Calculated properties

Ga2S3 (monolayer, structure type α-In2Se3), at +1% biaxial strain, uniform polarization reversal at fixed lattice, starting with the fourfold metal below and sixfold above, s is the path length over all atoms / r²SCAN+rVV10 (remark: not checked against measurements) / electrostatic potential step at s = 2.09 Å (vacuum above minus below) 0.00 V